DFT results

Q: What does r2SCAN meta-GGA give for an O atom (bonded to 3 In and 1 Ga; 2.98 Å from the defect) at an O vacancy (charge 0; the missing O was bonded to 2 In and 2 Ga; nearest metals Ga at 1.5 Å, Ga at 1.7 Å, In at 2.5 Å, In at 2.7 Å and In at 3.6 Å) in amorphous ternary oxide containing indium and gallium in a mole ratio of 3 to 1 (remark: not checked against measurements; a learned potential made the glass; with the core hole its sign may differ)?
A: The ΔEB(O 1s, initial state) with respect to the pristine-film O average is -0.04 eV and the O 1s BE shift (initial state only, same atom, defective minus pristine) is -0.07 eV.

Q: What does GGA-PBEsol give for the band of the C-C stretch of CH bonded to two C (mixed with the bend of CH bonded to two C; 2 modes per cell) at the reacting site after the step Si-H* + Ir(acac)3 → Si-Ir(acac)2* + Hacac on Si(100)-(2×1), with one H on each dimer atom (1.2 nm² cell) (remark: the product may have lower forms)?
A: The harmonic freq. (intensity-weighted avg.) is 1520 cm⁻¹.

Task: estimate the optB88-vdW//rev-vdW-DF2 result for Si3H8 on (CH3)3CN-precovered (2.4 nm⁻²) Si-terminated tetragonal MoSi2(112) (1.65 nm² cell) (remark: the same calculation in rev-vdW-DF2 missed its lab check on clean surfaces; the clean surface's cell may differ in width).
Answer: shift in adsorption energy vs. the clean surface (positive if weaker) 0.08 eV

Q: What does ωB97M-V/SMD//B3LYP-D4 give for aqueous NH2O⁻ cleavage of edge-site SiH-H (Si-H bond) on a 10-atom Si cage with H capping as on a (100) face, a cluster model of silicon (3 further explicit waters, etchant at 1 mol/L, associative path) (remark: this method missed its lab check)?
A: The ΔE‡_elec(gas) contribution to ΔG‡ (25 °C) is -41.1 kJ mol⁻¹, the implicit solvation contribution to the free energy barrier at 25 °C is 49.9 kJ mol⁻¹, the ZPE correction to the activation free energy at 25 °C is -0.3 kJ mol⁻¹, the thermal correction to ΔH‡ at 25 °C (ZPE not included) is 0.0 kJ mol⁻¹ and the entropic contribution (−TΔS‡) to the Gibbs free energy of activation at 25 °C is 56.9 kJ mol⁻¹.

Q: What does r2SCAN molecular dynamics give for the recoil ejection of HfF from the surface of amorphous HfO2 with 6.7 OH per nm², then with OH replaced by F at 5.0 per nm² (kick along the outward normal to the group HfF as a whole with ligands that it shared with its neighbours, which has 5 Hf-O and 1 F-Hf bonds to the surface and whose Hf lies 4.36 Å below the highest atom, 1.19 nm² cell at 0 K, one trajectory after a recoil of 26.71 eV, the departing fragment being the kicked atoms with any ligands that hung on them, less any that have broken away) (remark: may be off, as the trajectory didn't conserve energy well; a learned potential made the glass)?
A: The rise of the leaving fragment at t = 94.3 fs is 3.53 Å, the rise of the leaving fragment at t = 112.3 fs is 4.00 Å, the rise of the leaving fragment at t = 136.3 fs is 4.53 Å, the rise of the leaving fragment at t = 157.3 fs is 5.00 Å, the rise of the leaving fragment at t = 181.3 fs is 5.51 Å and the rise of the leaving fragment at t = 211.3 fs is 6.02 Å.

Task: estimate the HSE06 hybrid DFT result for the complex formed by a vacancy on the oxygen sublattice and a vacancy on the oxygen sublattice in zircon-type ZrSiO4 (charge -1, spin 1/2, about C2 symmetry, nucleus: O with 1 Si at 1.61 Å and 2 Zr at 2.21 to 2.24 Å, 2.24 Å from the atom with the most spin, mean of 2 alike) (remark: this charge is never the stable one; the sign means little, as η is near 1).
Answer: quadrupolar coupling constant χ of oxygen-17 2.82 MHz and ηQ 0.99

Q: What does transition-state theory with Eckart tunneling on ωB97M-V//ωB97X-D3(BJ) give for the reaction of Ta(CH3O)3(OH)2 with H2O to form Ta(CH3O)2(OH)3 and CH3OH in the gas phase (remark: this method missed its lab check on rates; overstated, as the saddle lies below the reactants)?
A: The high-pressure-limit log₁₀(reaction efficiency per collision) at 100 °C is -3.8, the high-pressure-limit log₁₀(reaction efficiency per collision) at 200 °C is -4.1, the high-pressure-limit log₁₀(reaction efficiency per collision) at 300 °C is -4.2 and the high-pressure-limit log₁₀(reaction efficiency per collision) at 400 °C is -4.3.

Task: estimate the r2SCAN meta-GGA result for an O atom (bonded to 2 In and 2 Zn; 2.68 Å from the defect) at interstitial H (charge -1; as a hydroxyl; nearest metals In at 2.5 Å, In at 2.5 Å, Zn at 2.5 Å, In at 2.6 Å and In at 2.7 Å) in amorphous In-Ga-Zn oxide (In:Ga:Zn = 5:1:3) (remark: such values missed their lab check; a learned potential made the glass; it may ionize in a larger cell; metals trap two of the electrons, and in HSE06 such forms are almost never as stable as charge +1; includes a lasting rearrangement of the glass).
Answer: ¹⁷O quadrupole coupling constant (C_Q) -1.97 MHz and asymmetry parameter η of the electric field gradient tensor 0.50

Q: What does transition-state theory on PBEsol give for a single Zn adatom on α-quartz SiO2(0001) with 9.7 geminal silanols per nm² (remark: the same calculation in r2SCAN+rVV10 missed its lab check on barriers; the adatom is only metastable, as it can react with the surface; the search for paths was incomplete; a saddle lies slightly off the traced path; the prefactor is assumed, and may be tenfold off; only a scale, as the barrier is under 3 kT)?
A: The hopping rate per path in the easiest direction at 25 °C is 2.5e+12 s⁻¹, the hopping rate per path in the easiest direction at 100 °C is 3.8e+12 s⁻¹, the hopping rate per path in the easiest direction at 250 °C is 6.5e+12 s⁻¹ and the hopping rate per path in the easiest direction at 400 °C is 9.4e+12 s⁻¹.

Task: estimate the HISS result for F_O in a-InGaZnO4 (remark: a learned potential made the glass; not checked against measurements; a lower hop is often missed; one hop doesn't show how mobile it is; the sites that gave a value needn't be typical).
Answer: standard deviation across sites of the lowest single-hop activation energy of F, charge +1 0.57 eV

Task: estimate the optB88-vdW//rev-vdW-DF2 result for CHNH* → CNH* + H* on D0₂₃-ZrAl3(110), Al-terminated (remark: the same calculation in rev-vdW-DF2 missed its lab check; a much lower path may exist).
Answer: activation energy from the adsorbed reactant 1.44 eV

Q: What does optB86b-vdW give for a bilayer of GaSe-type Ga2SSe (Se-Ga-Ga-S from the bottom) on GaSe-type Ga2SSe (S-Ga-Ga-Se from the bottom) in AbbA BccB stacking (sites lettered from the bottom, anions in capitals) (remark: not checked against measurements)?
A: The calculated E_gap is 1.7 eV.

Task: estimate the ωB97M-V/SMD//B3LYP-D4 result for the aqueous cleavage of the Si-O bond of SiF3-OGa(OH)2(H2O) (a cluster model of a silicate of Ga) by acid hydrolysis with H3O⁺ (3 further explicit waters, etchant at 1 mol/L, associative path) (remark: this method missed its lab check; in ωB97M-V/SMD it lies below a neighboring minimum, so is no barrier from that side; includes the metal's uptake of water; the metal may hold too few waters; forms with a further bridge, which can be much lower, were left out).
Answer: ΔG‡(TS2, H transfer) measured from the separated reactants at 25 °C 0.6 kJ mol⁻¹

Q: What does r2SCAN-D4//ωB97X-D3(BJ) give for the reactant complex of the gas-phase ligand exchange SiF4 + Si(CH3)3(N(CH3)2) → SiF3N(CH3)2 + SiF(CH3)3 (singlet) (remark: not checked against measurements)?
A: The 298 K enthalpy referenced to the isolated reactants is -33.0 kJ mol⁻¹.

Task: estimate the HSE06 hybrid DFT result for interstitial W in rhombohedral Bi2Te3 (R-3m) (with the pure elements as reservoirs) (remark: a lower state may be missing; a hybrid suits this metal reservoir poorly; not checked against measurements).
Answer: midgap formation energy 2.44 eV, ground-state defect charge for EF − EV = Eg/2 3 e, energy of formation for net charge +3 with the electron chemical potential at the VBM 1.14 eV and energy of formation for net charge 0 with the electron chemical potential at the VBM 3.46 eV

Task: estimate the LAK on r2SCAN geometries result for an O atom (of a hydroxyl; neighbours Zn at 2.07 Å (which has 4 O), In at 2.22 Å (6 O), In at 2.35 Å (6 O); H at 1.016 Å; 1.02 Å from the defect) at interstitial H (charge -1; as a hydroxyl; nearest metals Zn at 2.2 Å, Zn at 2.4 Å, In at 2.5 Å, Zn at 2.7 Å and In at 2.7 Å) in In-Ga-Zn oxide (amorphous, 5:1:6 metal atomic ratio) (remark: such values missed their lab check; a learned potential made the glass; it may ionize in a larger cell; metals trap two of the electrons, and in HSE06 such forms are almost never as stable as charge +1).
Answer: ¹⁷O quadrupole coupling constant (C_Q) 3.60 MHz and asymmetry parameter η of the electric field gradient tensor 0.84

Q: What does ωB97X-D3(BJ) give for the bimolecular gas-phase abstraction step CH3 + ScBr3 → CH3Br + ScBr2?
A: The r(C–Br) for the bond formed in the second product is 1.93 Å, the Mayer bond order (MBO) of the newly formed C–Br bond in the second product is 1.00 and the Hirshfeld atomic charge of C in the second reaction product is -0.10 e.

Q: What does r2SCAN on HSE06 geometries give for Si on Al's site next to Y on Al's site in α-Al2O3 (R-3c) (charge 0, spin 1/2, about C3 symmetry, nucleus: Al with 6 O at 1.83 to 2.01 Å, 3.39 Å from the atom with the most spin, mean of 3 alike) (remark: this charge is never the stable one)?
A: The e²qQ/h of ²⁷Al is 3.12 MHz and the net unpaired spin inside the atomic Voronoi polyhedron is 0.002 electrons.

Task: estimate the GGA-PBEsol result for atomic Si_ads on the (111) face of Cu (Fm-3m) (unreconstructed, with the B step (close-packed, with a triangular microfacet), on the vicinal (332) surface with terraces 11.7 Å wide, one Si per 7.6 Å of step, with Si in the terrace's middle, in an hcp hollow, bonded to 3 Cu of the terrace) (remark: converged only to about 0.04 eV).
Answer: WF shift vs. the pristine surface 0.02 eV

Task: estimate the r2SCAN+rVV10 result for a neutral N atom on Si's site in clean Si(001)-2×1, with its top two layers of Ge (2.36 nm² cell) (remark: this method missed its lab check; includes a rearrangement of the surface; the dopant has lost some of that site's bonds).
Answer: E_seg, 9th → 3rd layer, between dimer rows (negative if favorable) 0.07 eV

Task: estimate the ωB97X-D3(BJ) (ωB97X-V for some structures) result for the reactant complex of the gas-phase protolysis Ni(acac)2 + (CH3)3CNH2 → Ni((CH3)3CNH)(acac) + Hacac (triplet; Hacac: acetylacetone (enol), acac: acetylacetonate) (remark: a ground state's spin is unsure).
Answer: entropy relative to the separated reactants at 298 K and 1 bar -184.7 J/(mol K)

Task: estimate the r2SCAN meta-GGA result for vacancy-mediated migration of niobium in Ta2C (P-3m1) (on Ta's site, paired with a vacancy of Ta).
Answer: magnetic moment of Nb at the transition state 0 μB, saddle-point relaxation volume -2.5 Å^3 and minimum Nb-C distance at the transition state 2.13 Å

Task: estimate the optB88-vdW on rev-vdW-DF2 geometries result for an ordered monolayer of the carboxylic acid C8H8O2 (R-COOH → RCOO* + ½ H2, R = benzyl) on bare Ru(0001) (3.97 molecules per nm², 2 per cell) (remark: not checked against measurements).
Answer: per-molecule reaction energy ΔEr (from the uncoated surface and gaseous reactant, ΔEr < 0 favorable) -2.14 eV

Task: estimate the harmonic transition-state theory on optB88-vdW//rev-vdW-DF2 result for the ALD surface step MoBr4* + Al* → MoBr3* + AlBr* on Mo(110) with 14.3 nm⁻² of preadsorbed Al (1.12 nm² cell) (remark: the same calculation in rev-vdW-DF2 missed its lab check on clean surfaces' barriers; it may split as it lands; may be too fast, as any rise to the separated fragments isn't counted).
Answer: log10 of the forward rate constant in s⁻¹ at 200 °C, per site at unit coverages 9.4, log10 of the forward rate constant in s⁻¹ at 300 °C, per site at unit coverages 10.0 and log10 of the forward rate constant in s⁻¹ at 400 °C, per site at unit coverages 10.4

Q: What does GGA-PBEsol give for wurtzite AlN co-doped with Si on 2.08% of cation sites and C on 2.08% of anion sites (stress-free, one quasi-random Al47SiCN47 cell, lowest unconstrained path found for polarization reversal in 48 formula units) (remark: not checked against measurements)?
A: The energy barrier for polarization reversal is 88.3 meV per formula unit.

Task: estimate the LAK on r2SCAN geometries result for a Zn atom (bonded to 3 O; to 4 O without the defect; 2.27 Å from the defect) at an O vacancy (charge 0; the missing O was bonded to 1 In and 3 Zn; nearest metals Zn at 1.9 Å, In at 2.2 Å, Zn at 2.3 Å, Zn at 2.3 Å and In at 3.3 Å) in amorphous ternary oxide containing indium and zinc in a mole ratio of 2 to 1 (remark: such values missed their lab check; a learned potential made the glass; includes a lasting rearrangement of the glass).
Answer: nuclear quadrupole coupling constant C_Q of ⁶⁷Zn -7.3 MHz

Q: What does rev-vdW-DF2 with HSE06 band edges give for a tin atom occupying an aluminum lattice site in GaAl3P4 (P-43m) (an ordered alloy, with the pure elements as reservoirs) (remark: not checked against measurements)?
A: The midgap formation energy is 1.46 eV and the ground-state defect charge for EF − EV = Eg/2 is 1 e.

Q: What does HSE06 hybrid DFT give for a sulfur atom occupying an oxygen lattice site in HfZrO4 (Pc) (on the O site with 2 Hf + 1 Zr neighbours at a mean 2.11 Å, net spin 1 μB at charge +3 and 0 μB at charge +2, in a metastable form at charge +2) (remark: one charge is never the lowest (negative U); such values missed their lab check)?
A: The lattice relaxation energy in charge state +3, starting from the relaxed structure of charge state +2 is 1.17 eV, the Huang–Rhys factor S for relaxation in charge state +3 from the geometry of charge state +2 is 32, the effective vibrational quantum ħΩ at charge +3 along the generalized coordinate Q between charge states +3 and +2 is 31 meV, the lattice relaxation energy in charge state +2, starting from the relaxed structure of charge state +3 is 1.67 eV, the Huang–Rhys factor S for relaxation in charge state +2 from the geometry of charge state +3 is 46 and the effective vibrational quantum ħΩ at charge +2 along the generalized coordinate Q between charge states +3 and +2 is 33 meV.

Task: estimate the LAK on r2SCAN geometries result for a Ga atom (neighbours O at 1.85, 1.87, 2.11 and 2.16 Å; H at 1.60 Å; nearest metal Ga at 3.30 Å; 1.6 Å from the defect) at an O vacancy holding one H (charge +1; as H on metal; the missing O was bonded to 2 In and 2 Ga; nearest metals Ga at 1.9 Å, Ga at 2.4 Å, In at 2.4 Å, In at 2.8 Å and In at 3.4 Å) in In-Ga-Zn oxide (amorphous, 2:3:1 metal atomic ratio) (remark: such values missed their lab check; a learned potential made the glass).
Answer: NQCC C_Q for Ga-71 -26.4 MHz and asymmetry parameter η of the electric field gradient tensor 0.83

Task: estimate the r2SCAN meta-GGA result for a freestanding 2.28 nm thick membrane with (112) surface orientation, made of Al3Ti (I4/mmm) (D022 structure, 10 atomic layers, 300 K, current along [11-1], by projection on atomic spheres) (remark: magnetic here, unlike the bulk, perhaps spuriously; functionals differ widely on its moments).
Answer: G_layer/G_total (ballistic, layer 1 from the top, Al/Ti) 12.9 %, G_layer/G_total (ballistic, layer 2 from the top, Al/Ti) 9.2 %, G_layer/G_total (ballistic, layer 3 from the top, Al/Ti) 9.0 %, G_layer/G_total (ballistic, layer 4 from the top, Al/Ti) 9.1 % and G_layer/G_total (ballistic, layer 5 from the top, Al/Ti) 9.7 %

Task: estimate the r2SCAN+rVV10 on rev-vdW-DF2 geometries result for an ordered monolayer of the thiol C7H8S (R-SH → RS* + ½ H2, R = benzyl) on (111) face of bare aluminum (3.63 molecules per nm², 1 per cell) (remark: not checked against measurements; a thicker slab binds a little more weakly).
Answer: per-molecule reaction energy ΔEr (from the uncoated surface and gaseous reactant, ΔEr < 0 favorable) -1.55 eV

Q: What does harmonic transition-state theory on rev-vdW-DF2 give for the reaction H2* + Cl* → HCl* + H* on Ni/Si-terminated NiSi(010) (axes b < a < c) (remark: this method missed its lab check on barriers)?
A: The log10 of the forward rate constant in s⁻¹ at 200 °C, per site at unit coverages is 3.7, the log10 of the forward rate constant in s⁻¹ at 300 °C, per site at unit coverages is 5.2, the log10 of the forward rate constant in s⁻¹ at 400 °C, per site at unit coverages is 6.2 and the log10 of the backward rate constant in site⁻¹ s⁻¹ at 300 °C and unit coverages is 10.6.